First-principles data

According to HSE06+D3, Y₂H₂Se₃S (space group Pm) has a highest zone-centre vibration of the computed cell of 2417 cm⁻¹ and an energy of mixing from YHSe2 and YHS2 in the Pmn21 structure of 13.83 meV/atom.